1. interstitially incorporated Ag in amorphous Si3N4, net charge +2, mean of per-cell minimum-energy sites: r2SCAN (remark: this method missed its lab check; a learned potential made the glass; charge or spin leaves the guest in some cells; the guest binds to a flaw of the glass in some cells) distance between Ag and the closest atom 2.23 angstrom
2. extra silver atom in a bond-switched, ordinary-density glassy SiO2 model, net charge +1, mean of per-cell minimum-energy sites: r2SCAN (remark: this method missed its lab check; the glass is a bond-switching model) distance between Ag and the closest atom 2.40 angstrom
3. Ta in Im-3m, substitutional Ag on the Ta site at the 1/2⟨111⟩ edge dislocation, dislocation with b = 1/2⟨111⟩ lying along ⟨112⟩ in the (110) slip plane, defect–image distance 8.0 Å along the line: PBEsol Ag nearest-neighbour distance at the dislocation core 2.62 angstrom, Löwdin Q(Ag), core site 0.68 e, distance from the dislocation core center to the most stable site 0.8 angstrom, excess Voronoi volume of its most stable site in the clean dislocation core -2.7 %
4. interstitially incorporated Ag in amorphous LaAlO3, net charge 0, mean of per-cell minimum-energy sites: r2SCAN (remark: this method missed its lab check; a learned potential made the glass) distance between Ag and the closest atom 2.30 angstrom
5. interstitially incorporated Ag in amorphous GeSe2, net charge +1, mean of per-cell minimum-energy sites: r2SCAN (remark: this method missed its lab check; a learned potential made the glass; the guest binds to a flaw of the glass in some cells) distance between Ag and the closest atom 2.57 angstrom
6. interstitially incorporated Ag in amorphous HfSiO4, net charge +1, mean of per-cell minimum-energy sites: r2SCAN (remark: this method missed its lab check; a learned potential made the glass) distance between Ag and the closest atom 2.37 angstrom